Calculated properties

When PaPtCu [P6_3/mmc, #194] is calculated with r2SCAN, the E_f is -0.67 eV atom⁻¹.